Computed values

With r2SCAN+rVV10, we obtain for orthorhombic Cd2O4Pb [#55] a net spin moment of 0.00 μ_B/atom. With DFT (r2SCAN), we obtain for KAuO [I4/mmm] a V/N of 21.6 Å³/atom. With DFT-PBE, we obtain for orthorhombic BeF3H [#62] a theoretical density of 2.31 g/cc, an energy relative to competing phases of 53 meV/atom and a cohesive energy of the solid of 4.41 eV/atom. With hybrid DFT (HSE06), we obtain for trigonal CaF6Hf [#163] a computed Eg^dir of 9.49 eV, a theoretical density of 3.79 g/cc and an energy relative to competing phases of 19 meV/atom. Calculations on RbBeCl3 [P31] with r2SCAN+rVV10 yield a theoretical density of 2.70 g/cc and a cohesive energy of the solid of 3.70 eV/atom. With r2SCAN+rVV10, we obtain for monoclinic As4AuRbSi4 [#10] a formation energy of -0.21 eV/atom. Calculations on tetragonal RaSrTe4 [#97] with r2SCAN+rVV10 yield a formation energy of -1.32 eV/atom. With r2SCAN+U, we obtain for orthorhombic O6Pb2TiV [#25] a theoretical density of 7.51 g/cc and an energy relative to competing phases of 2 meV/atom. With DFT (r2SCAN), we obtain for trigonal potassium aluminum sulfate [#164] a net spin moment of 0.00 μ_B/atom. With PBEsol+DMFT at 600 K with a fixed double counting, paramagnetic, we obtain for trigonal FeNi3Si2 [#164] (double counting: fixed, kelvin: 600) a DMFT gap in the paramagnetic phase of 0.0 eV, a correlation-induced mass enhancement calculated with DMFT of 1.8, an electronic specific heat coefficient γ per formula unit from dynamical mean-field theory of 22.8 mJ/(mol K²), a maximum persistent local moment μ_loc (one Cartesian component, paramagnetic DMFT) of 0.8 μ_B and a largest DMFT instantaneous on-site magnetic moment (z component) of 1.88 μ_B. With DFT (r2SCAN), we obtain for monoclinic GaPd2Sn [#11] a V/N of 17.7 Å³/atom. With DFT (r2SCAN), we obtain for Co2Ni7H3 [P-31m] a V/N of 8.4 Å³/atom. With r2SCAN+U, we obtain for tetragonal F8LiSrW [#82] a computed Eg^dir of 3.38 eV. Calculations on U2Co3Al [P63/mmc] with DFT (r2SCAN) yield a largest local moment of 1.21 μ_B, a μ0M of 0.00 T, a magnitude of the spin polarization at the Fermi level of 0.0 % and an energy of the lowest non-ferromagnetic order relative to the ferromagnetic state of -9 meV per magnetic atom. Calculations on MgB2C2 [P-3m1] with r2SCAN, on the structure from r2SCANh, of the electrons alone, at long wavelengths yield a refractive index n (r2SCAN) of 2.693 and a Δn (r2SCAN) of 0.422. With r2SCAN+U+rVV10, we obtain for monoclinic Cr2O6Ta [#12] a formation energy of -2.59 eV/atom. Calculations on orthorhombic Lu2NiPt [#38] with DFT (r2SCAN) yield a net spin moment of 0.00 μ_B/atom. With DFT (r2SCAN), we obtain for KLiF2 [Pna21] a theoretical density of 2.49 g/cc and a cohesive energy of the solid of 4.04 eV/atom. With hybrid DFT (HSE06), we obtain for monoclinic AgRhTe4 [#14] a computed band gap of 0.00 eV. Calculations on monoclinic Cl4CsHgLi [#3] with HSEsol yield a computed Eg^dir of 4.41 eV, a theoretical density of 3.66 g/cc and an energy relative to competing phases of 16 meV/atom. Calculations on β-As2BaZn2 [#139] with r2SCANh yield a net spin moment of 0.00 μ_B/atom. With r2SCAN+D4, we obtain for monoclinic BiBrHgO2 [#15] a formation energy of -0.93 eV/atom. Calculations on cubic AgCl6Cs2Sc [#225] with hybrid DFT (HSE06) yield a computed Eg^dir of 4.98 eV. With r2SCAN+rVV10, we obtain for rhombohedral La3SbTe3 [#161] a theoretical density of 6.78 g/cc, an energy relative to competing phases of -18 meV/atom and a cohesive energy of the solid of 5.09 eV/atom. With r2SCAN+rVV10, we obtain for MnBr2 [P-1] a largest local moment of 4.44 μ_B, a μ0M of 0.24 T and an energy of the lowest non-ferromagnetic order relative to the ferromagnetic state of -39 meV per magnetic atom. Measurements on MnBr2 (CdI2 type, P-3m1) find an ordered moment of 5 μB (for Mn). Calculations on CsCoO2 [Cmce] with DFT (r2SCAN) yield a V/N of 18.9 Å³/atom. Calculations on Ce2RuAl3 [R-3m] with DFT-PBE yield a net spin moment of 0.11 μ_B/atom. With HSE06 with spin-orbit coupling, we obtain for half-Heusler IrSnTa a HSE06+SOC band gap of 1.52 eV and an E_inv (HSE06, negative for inverted bands) of 2.34 eV. Calculations on monoclinic O5V4 [#12] with r2SCAN+U yield a formation energy of -2.34 eV/atom. Calculations on triclinic Fe5O10Sr2 [#1] with DFT (r2SCAN) yield a V/N of 11.4 Å³/atom. With hybrid DFT (HSE06), we obtain for rhombohedral La2Na3Sb3 [#166] a computed Eg^dir of 1.11 eV. Calculations on chalcopyrite-type zinc germanium phosphide with DFT-PBE yield a theoretical density of 4.05 g/cc, an energy relative to competing phases of -28 meV/atom and a cohesive energy of the solid of 3.18 eV/atom. In experiments on ZnGeP2 (I-42d), the density is 4.12 g/cm³ (single crystal).